First-principles data

GaAs in F-43m, C on Ga's site at the As core of the perfect 60° dislocation, Burgers vector 1/2⟨110⟩, line along ⟨110⟩, glide plane (111), core structure: glide set, with a 5/7 ring and a single period, one defect per 16.0 Å of line by HSE06 on r2SCAN geometries (remark: the same calculation in r2SCAN missed its lab check in Si; includes the potential of a charged line, which depends on the cell) => defect–dislocation interaction energy, attraction counted as positive, Fermi energy 0.17 eV above the valence band edge 1.40 eV, defect–dislocation interaction energy, attraction counted as positive, Fermi energy 1.08 eV above the valence band edge 1.40 eV
carborundum (SiC) in F-43m, S on C's site at the C core of the Lomer edge dislocation, Burgers vector 1/2⟨110⟩, line along ⟨110⟩, glide plane (001), core structure: 5/7 ring, one defect per 12.3 Å of line by DFT (r2SCAN) (remark: this method missed its lab check in Si; the crystal between the cell's cores is strongly sheared) => Eb to the dislocation (q = +2, Eb > 0 attractive) 1.03 eV